NiTc2O5 [Cc] by r²SCAN+U => formation energy from the elements -1.57 eV atom⁻¹
potassium hexafluoroyttrate [P21/c] by DFT-PBE => calculated density 2.72 g/cm^3, formation energy ΔEcp relative to the most competing phases -5 meV per atom, cohesive energy per atom 4.71 eV atom⁻¹
Sr3FeO5 [Immm] by r²SCAN+U => maximum local magnetic moment 3.47 μ_B, magnetization 0.36 T, absolute spin polarisation at the Fermi level 100 %, energy change from FM to the most stable non-FM ordering 5 meV per magnetic atom
As2O3 [P42/nmc] by r²SCAN+D4 => calculated density 4.13 g/cm^3, formation energy ΔEcp relative to the most competing phases 88 meV per atom [experiment: As2O3 (cubic, Fd-3m): density 3.87 g/cm³]